[RPBE] a Si dangling bond (backed by two Si and one O) near the interface of Al2O3 on Si(001), 0.6 Å into the Si from interface 1, the upper (001) face of Si against Al2O3, total charge 0, reaction: Si• + HF → Si-F + H (remark: one path at one site in one model; not checked against measurements): reaction energy for infinitely separated reactants and products = 0.56 eV
[HSE06-D3(BJ) on r2SCAN+rVV10 geometries] ZrSSe (Se-Zr-S from the bottom) on HfSe2 bilayer midway between AbC AcB and AbC BaC stacking, stacking listed bottom to top, anions in uppercase, layers strained to a common in-plane lattice constant (remark: not checked against measurements): potential step (top vacuum minus bottom vacuum) = 44.2 mV
[RPBE ΔSCF on r2SCAN+rVV10 geometries] bare Co(0001), surface Co atom (bonded to 9 Co, and to Cl of the adsorbate; 0.1 Å above the adsorbate-free surface's top heavy atom; one of 4 alike) beside intact adsorbed HfCp2Cl2, coverage 1.19 per nm² (remark: its lab check passed, but had no case like this; about the mean of a spin-split line): ΔEB(Co 2p3/2) relative to the substrate line = -0.21 eV
[RPBE] a regular Si-O bond near the interface of SiO2 on Si0.5Ge0.5(001) strained to Si, 0.6 Å into the Si0.5Ge0.5 from interface 1, total charge 0, reaction: Si-O + HF → Si-F + H-O (remark: one path at one site in one model; not checked against measurements): initial-state energy relative to the isolated neutral site and gas-phase HF = 0.58 eV, relative energy of the transition state (zero: separated neutral site and HF gas molecule) = 1.51 eV, final-state energy on the reaction path, measured from the unreacted neutral site and isolated HF = 1.18 eV
[rev-vdW-DF2] SiI3 adsorbed on Mo/Si-terminated tetragonal MoSi2(110): shortest I–Mo bond length between adsorbate and surface = 2.86 Å, shortest Si–Mo bond length between adsorbate and surface = 2.47 Å, shortest Si_ads–Si_surf distance = 2.83 Å, longest intra-adsorbate I-Si bond length = 2.87 Å
[rev-vdW-DF2] α-cristobalite SiO2(101) with 4.9 single silanols per nm², band of the O-H stretch of OH bonded to Hf (one mode per cell) at the reacting site after the step O-Hf(OMe)3* + H2O → O-Hf(OH)(OMe)2* + MeOH (earlier: Hf(OMe)4 monomer binds at O-H and loses OMe as MeOH), 1.6 nm² cell (remark: the product may have lower forms): avg. bond length (stretching bonds) = 0.972 Å
[transition-state theory on RPBE with PBEsol's prefactor] a single Bi adatom at a B step (with a triangular microfacet) of Ti(0001) (remark: the same calculation in r2SCAN+rVV10 missed its lab check on barriers): edge-diffusion jump rate per path along the base of the step at 25 °C = 5.3e+09 s⁻¹, edge-diffusion jump rate per path along the base of the step at 100 °C = 1.6e+10 s⁻¹, edge-diffusion jump rate per path along the base of the step at 250 °C = 5.9e+10 s⁻¹
[HSE06] ordered Ga0.5Al0.5Sb (P-4m2), Li replacing Al (LiAl), ordered alloy (remark: a further charge may be stable): q_max (stable charge states) = 0.00 e, minimum stable charge q_min = -2 e
[r2SCAN+rVV10] Pt(111)/w-Al0.67Sc0.33N(0001)/Pt(111) capacitor in short circuit, 8 cation planes thick, ordered alloy with zigzag chains of the rarer cation, fcc Pt strained to fit the film, abrupt single-domain model, with Ru in place of the metal of the electrode's first plane at its top interface, polarized away from the top interface, at the interface that the polarization points away from (remark: not checked against measurements; an electrode reconstructed): height of the first electrode layer above the film's outermost cations = 2.51 Å, buckling of the first electrode layer = 0.31 Å, Bader charge per unit area of the electrode half nearer the interface = 2.12 e/nm², mean Bader charge q_Bader of the film's outermost N = -1.90 e, signed distance from the film's outermost cation plane to its outermost nitrogen atom (outward positive) = 0.76 Å
[optB88-vdW on rev-vdW-DF2 geometries] clean Ta(110), ordered monolayer of the alkyne C6H10 (R-C≡CH → RCC* + ½ H2, R = butyl) (remark: not checked against measurements; a small difference, which magnifies errors): energy change per molecule added on taking the packing density from 3.72 to 4.35 per nm² (negative if energy is released) = -4.4 eV, energy change per molecule added on taking the packing density from 4.35 to 5.21 per nm² (negative if energy is released) = -3.0 eV
[r2SCAN on r2SCAN+rVV10 geometries] bare GaN(10-10) surface, C atom (in CH3; bonded to 3 H, and to Ga of the surface) of reacted AlMe2(OiPr) (split into C4H10AlO (on Ga and N) and CH3 (on Ga)), surface coverage 1.01 nm⁻² (remark: other products may be lower): Bader atomic charge q(C) in the electronic ground state = -0.42 e, q_Bader(C) with the core hole (hole charge included) = -1.21 e, change in adsorbate Bader electron population from the ground state to the core-hole state (overestimates electron transfer) = 0.37
[PBEsol on r2SCAN geometries] titanium disilicide (TiSi2) (Cmcm), Mn interstitial defect (Mn_i) (remark: not checked against measurements): heat of solution of Mn from bulk manganese = 0.72 eV
[HSE06 on r2SCAN geometries] amorphous In-Ga-Zn oxide (In:Ga:Zn = 1:2:1), O atom (bonded to 1 In and 2 Ga; 3.17 Å from the defect) at an O vacancy holding two H (charge +2; as one H on metal and a hydroxyl; the missing O was bonded to 1 In, 1 Ga and 1 Zn; nearest metals Zn at 1.9 Å, Ga at 2.1 Å, In at 2.9 Å, Ga at 3.3 Å and Ga at 3.3 Å) (remark: such values missed their lab check; a learned potential made the glass): ¹⁷O NMR quadrupolar coupling parameter C_Q = 6.95 MHz
[r2SCAN on HSE06 geometries] monoclinic zirconia (P21/c), Sc–Nb defect pair (ScZr–NbZr), charge -1, spin 1/2, about C1 symmetry, nucleus: Zr with 7 O at 2.06 to 2.27 Å, 3.32 Å from the atom with the most spin (remark: not checked against measurements): ⁹¹Zr quadrupole coupling constant CQ = -21.9 MHz
[optB88-vdW//rev-vdW-DF2] reaction Ir(EtCp)(CO)2* → Ir(EtCp)(CO)* + CO* on Ir(111) precovered with 5.6 NH per nm², surface cell area 1.61 nm² (remark: the same calculation in rev-vdW-DF2 missed its lab check on clean surfaces' barriers; the layer has a lower arrangement that the search missed; the barrier may be too high, as the path starts above the reactants' lowest state; the layer rearranges into a higher form than its reference, and a lower one may exist; the search may have missed a lower arrangement of the layer; it binds differently on the clean surface): ΔΔE_TS (covered − clean, each vs. gas phase) = 1.84 eV
[PBEsol ΔSCF on r2SCAN+rVV10 geometries] AlN(10-10) with one NH2 on each surface Al atom and one H on each surface N atom, N atom (in H7N3Ta; bonded to 2 H and Ta; one of 2 alike) of the adsorbed product of the step N-H* + N-Ta(NH2)4* → (N)2Ta(NH2)3* + NH3 (earlier: TaCl5 binds at N-H and loses Cl as HCl, then NH3 replaces the grafted group's Cl with NH2, releasing HCl (four times)), surface coverage 1.08 nm⁻² (remark: not checked against measurements; one NH2 had gained or lost an atom beforehand, which the equation doesn't show; the product may have lower forms): N 1s XPS peak shift in binding energy, referenced to N with 3 bonded H neighbours in NH3 vapour = -3.18 eV
[r2SCAN + T-matrix and Boltzmann transport] 3C-silicon carbide, vanadium replacing C, 1 × 10²⁰ defects per cm³ in the +1 charge state, 2 unpaired spins each, vanadium displaced to an interstitial-like position next to its vacated site, excluding scattering by free carriers (remark: this method missed its lab check on dopants that give free carriers; the defect's scattering is probably a little low; leaves out scattering by the defect's spin or reorientation; may not be converged in the phonon mesh): lattice thermal conductivity κL at 300 K for a boundary mean free path of 20 nm = 25.0 W m-1 K-1, lattice thermal conductivity κL at 300 K for a boundary mean free path of 100 nm = 46.0 W m-1 K-1, lattice thermal conductivity κL at 300 K for a boundary mean free path of 1000 nm = 67.9 W m-1 K-1
[rev-vdW-DF2] Si(100)-(2×1), with one H on each dimer atom, band of the C-C stretch of CH bonded to two C and Ru (mixed with the bend of CH bonded to two C and Ru; the 3rd highest in wavenumber of 3 such; 2 modes per cell) at the reacting site after the step Si-H* + Ru(EtCp)(dmpd) → Si-Ru(EtCp)* + Hdmpd (dmpd = 2,4-dimethylpentadienyl), 1.2 nm² cell (remark: the product may have lower forms): avg. bond length (stretching bonds) = 1.444 Å
[r2SCAN+rVV10//rev-vdW-DF2] Al(CH3CH(CH2)CH3)Br(ads) → AlBr(ads) + CH3CH(CH2)CH3(ads) on D0₂₃ ZrAl3(110) (Al-terminated) (remark: this method puts whole depositions too far uphill): ΔE of reaction with adsorbates at infinite separation = 0.40 eV
[r2SCAN] a-In–Ga–Zn–O with cation ratio In:Ga:Zn = 2:1:2, 17 non-hydroxyl O atoms (those within 4 Å of the defect) at an O vacancy holding two H (charge +2; as one H on metal and a hydroxyl; the missing O was bonded to 1 In, 1 Ga and 1 Zn; nearest metals Ga at 1.7 Å, In at 2.3 Å, Zn at 2.4 Å, In at 3.3 Å and Zn at 3.4 Å) (remark: not checked against measurements; a learned potential made the glass; without the cell's charged background, about 0.2 eV higher per unit of positive charge): mean O 1s ΔBE (initial state, same atoms, defective minus defect-free) = 0.13 eV
[HSE06] monoclinic hafnium oxide (P21/c), Ta–Si defect pair (TaHf–SiHf), charge 0, spin 1/2, about C1 symmetry, nucleus: O with 1 Si at 1.70 Å and 2 Hf at 2.13 Å, 1.7 Å from the atom with the most spin: smallest-magnitude principal value of the ¹⁷O hyperfine tensor = -20.9 MHz, ¹⁷O A-tensor eigenvalue of intermediate magnitude = -21.5 MHz, largest-magnitude principal value of the ¹⁷O hyperfine tensor = -43.5 MHz, A_iso^core(¹⁷O) = 5.35 MHz
[HSE06] ordered Hf0.5Zr0.5O2 (Pc), W–La defect pair (WHf–LaHf), polar orthorhombic phase, Hf and Zr in alternate (001) planes, charge -2, spin 3/2, about C1 symmetry, nucleus: O with 2 Zr at 2.06 to 2.19 Å, 1 W at 2.16 Å and 1 La at 2.47 Å, 2.16 Å from the atom with the most spin: ¹⁷O isotropic hyperfine coupling constant = -3.71 MHz, ¹⁷O anisotropic HFCC A_aniso (A∥ = A_iso + 2A_aniso) = 1.46 MHz, ¹⁷O CQ = -1.38 MHz, asymmetry parameter of the electric-field-gradient (EFG) tensor = 0.44, Voronoi atomic spin population ρ = 0.082 electrons, Ns↑ − Ns↓ in the atom's PAW sphere = 0.001 electrons
[r2SCAN] a-In–Ga–Zn–O with cation ratio In:Ga:Zn = 3:2:1, O atom (bonded to 3 In and 1 Zn; 1.65 Å from the defect) at interstitial H (charge +1; as a hydroxyl; nearest metals Ga at 2.4 Å, Zn at 2.4 Å, Zn at 2.6 Å, In at 2.6 Å and In at 2.7 Å) (remark: not checked against measurements; a learned potential made the glass; without the cell's charged background, about 0.2 eV higher per unit of positive charge; with the core hole its sign may differ): initial-state O 1s core-level binding energy shift relative to the O average in the defect-free film = 0.06 eV, O 1s binding energy shift in the initial-state approximation, relative to the same atom without the defect = 0.18 eV
[LC-ωPBE-D3(BJ)/SMD//B3LYP-D4] the aqueous cleavage of the Si-N bond of SiF3-NHSiH3 (a cluster model of silicon nitride) by acid hydrolysis with H3O⁺, no further explicit waters, etchant at 1 mol/L, associative path (remark: this method missed its lab check; with so few waters the barrier may be far off; ωB97M-V's Si-N barriers are far below those from measured etch rates): activation free energy at 25 °C (largest rise from the reactants or any earlier minimum) = 97.5 kJ/mol, log₁₀(k_TST/s⁻¹) per bond (25 °C, [etchant] = 1 M) = -4.3